compound	symmetry	system	functional	net magnetic moment [μB/atom]
HfCr2N	Cm	-	LDA	0.32
CsMnI3	Pm-3m	-	HSE06	0.00
HfV₂Se₆	C2/m, #12	-	HSE06	0.27
MnIr2Ge	Fm-3m	on the lattice of ZnIr2Ge	HSE06	1.25
TiFe₂In	P4/mmm, #123	-	PBEsol	0.19
FePd3B4	Pmm2	-	r2SCAN	0.22
La₂NiO₄	I4/mmm, #139	biaxially strained by +1% in the (001) plane	r2SCAN	0.29
Fe₂Co	P3̄m1, #164	biaxially strained by -2.4% in the (0001) plane	HSE06	2.52